Cd2C (Fm-3m) by DFT (r2SCAN) -> calculated VBM–CBM gap 0.00 eV
19H-SiC by HSE06@PBE -> calculated VBM–CBM gap 2.92 eV; vs experiment: SiC (phase not stated): band gap 2.3 eV (298 K, one of two polymorphs)
ScMn4Al8 (I4/mmm), +1.5% uniaxial strain along [100] by DFT (PBEsol) -> calculated VBM–CBM gap 0.00 eV
BeGeS3 (R3m), biaxial ε∥ = -2.4%, (0001) plane by r²SCAN+rVV10 -> calculated VBM–CBM gap 0.82 eV
WSeTe (P63mc), +1.5% biaxial strain in the (0001) plane by HSE06@PBE -> calculated VBM–CBM gap 1.02 eV
Mn2BiCl (P4mm) by HSEsol -> calculated VBM–CBM gap 0.00 eV
PbMg3S4 (R3m), at a pressure of 4 GPa by DFT (PBE) -> calculated VBM–CBM gap 1.48 eV
SrSc2SnO6 (R32) by hybrid DFT (HSE06) -> calculated VBM–CBM gap 2.78 eV
YNbSi2 (Pmc21) by DFT (PBE) -> calculated VBM–CBM gap 0.00 eV
sinoite (Si2N2O), +2% [100] uniaxial strain by GW (G0W0 from PBE) -> calculated VBM–CBM gap 6.80 eV
ZnSnO2 (P4mm) by HSE06@PBE -> calculated VBM–CBM gap 2.33 eV
GaN (P63/mmc) by GW (G0W0 from LDA) -> calculated VBM–CBM gap 2.51 eV; vs experiment: GaN (hexagonal): band gap 3.4 eV (298 K, direct, approximate)
PbMgSe2 (R3m) by HSE06@PBE -> calculated VBM–CBM gap 1.97 eV
InAlPAs (R3m) by DFT (PBE) -> calculated VBM–CBM gap 0.81 eV
InGa2AlO6 (R3), biaxial ε∥ = -1.5%, (0001) plane by GW (G0W0 from PBE) -> calculated VBM–CBM gap 4.30 eV
W3MoGeSi7 (Cm), biaxial ε∥ = +3.6%, (001) plane by DFT (PBEsol) -> calculated VBM–CBM gap 0.00 eV
Na3Li3Sb2 (P3m1) by HSE06@PBE -> calculated VBM–CBM gap 1.51 eV
Ba3MgNb2O9 (P-3m1) by BLYP -> calculated VBM–CBM gap 2.64 eV
LuNbO4 (P-4m2), at a pressure of 12 GPa by HSE06@PBE -> calculated VBM–CBM gap 3.89 eV
Pb2ZrNbO6 (P4mm), biaxial ε∥ = +2.4%, (001) plane by DFT (PBE) -> calculated VBM–CBM gap 0.00 eV
Mg3Cd5O8 (Pm) by DFT (PBEsol) -> calculated VBM–CBM gap 0.55 eV
AgPO3 (Fd-3m) by hybrid DFT (HSE06) -> calculated VBM–CBM gap 2.05 eV
WS2, atomically thin sheet, same cell size and shape as WSe2 by DFT (PBE) -> calculated VBM–CBM gap 0.90 eV
Ge4SSeTe2, atomically thin sheet, in-plane εxx = εyy = +2% by DFT-LDA -> calculated VBM–CBM gap 0.48 eV